According to r2SCAN, Sr at the Ga position in ordered Ga0.75Al0.25P [P-43m, No. 215] (chemically ordered alloy) has a minimum Sr–P interatomic distance in charge state +1 of 2.83 Å, a magnitude of the Sr displacement from its lattice site for defect charge +1 of 0.52 Å, a minimum Sr–P interatomic distance in charge state 0 of 2.75 Å, a magnitude of the Sr displacement from its lattice site for defect charge 0 of 0.63 Å, a minimum Sr–P interatomic distance in charge state -1 of 2.77 Å and a magnitude of the Sr displacement from its lattice site for defect charge -1 of 0.12 Å.